1. amorphous InGaZnO₄ quenched at 270 K/ps, Ga atom (bonded to 4 O at 1.80 to 1.89 Å), quenched, defect-free, sample ID 4: HSE06 on r2SCAN geometries (remark: such values missed their lab check; a learned potential made the glass; the sign means little, as η is near 1) quadrupole coupling C_Q of ⁷¹Ga 12.8 MHz